{"compound": "TiZn2", "space_group": "Fd-3m", "method": "MACE-MPA-0 (machine-learned potential)", "v_L (polycrystal) [km s⁻¹]": 5.577, "polycrystalline transverse sound velocity [km s⁻¹]": 3.080, "θ_D^el [K]": 413.5}